Computed values

When the (001) surface of rock-salt RbCl in Fm-3m (10.0 Å film) is calculated with HSE06@PBE, the calculated band gap is 5.99 eV. Experimentally, bulk RbCl (Fm-3m) has a band gap of 8.3 eV.
When a neutral Sb vacancy (V_Sb) (site 1 of 5) in orthorhombic Al3 As1 In3 Sb5 in Pmm2, orthorhombic (24-atom cell, from the pure elements) is calculated with DFT-PBEsol, the defect formation energy is 2.49 eV.
We ran r²SCANh on the (100) facet of monoclinic InGaO3 in C2/m, monoclinic (12.7 Å film) and found that its electron affinity is 4.25 eV.
When a substitutional Pb impurity at the Li site (Pb_Li) in tetragonal Ag1 F2 Li1 in I-42d, tetragonal (1 in 8) is calculated with DFT-PBE, the substitution energy is 2.77 eV.
We ran DFT (LDA) on a (110) thin film of tantalum metal (about 14 Å thick, with Mo for the outermost Ta) and found that its density of states within about 0.2 eV of the Fermi level is 1.164 states/eV per atom.
We ran DFT-PBEsol on the (100) facet of monoclinic N6 Ti5 Zr1 in C2/m, monoclinic (19.2 Å film) and found that its density of states within about 0.2 eV of the Fermi level is 0.434 states/eV per atom.
We ran DFT-r2SCAN on a substitutional Sn impurity at the Sb site (Sn_Sb) in rhombohedral GST124 in R-3m, rhombohedral (1 in 8) and found that its density of states within about 0.4 eV of the Fermi level is 0.393 states/eV per atom.
When the (001) facet of B1 silver(I) chloride (10.9 Å film) is calculated with PW91, the electron affinity is 4.35 eV. As measured, AgCl (Fm-3m) has an electron affinity of 3 eV.
When the (100) surface of SnHfO4 in Cmmm (10.2 Å film) is calculated with DFT (LDA), the ionization potential is 7.59 eV.
When the (001) facet of monoclinic Al3 Cu2 Ni2 in C2/m, monoclinic (5.9 Å film) is calculated with DFT-PBE, the mean distance to the nearest neighbour is 2.393 Å, the distance between the film's outermost nuclei is 4.406 Å and the shortest distance between two atoms is 2.297 Å.
When orthorhombic Au2 Cu1 Sc3 Si3 in Amm2, orthorhombic is calculated with DFT-PBE, the energy of formation is -0.74 eV per atom.
We ran LAK on the (110) facet of half-Heusler zirconium nickel tin in F-43m, cubic (10.7 Å film) and found that its work function is 4.05 eV.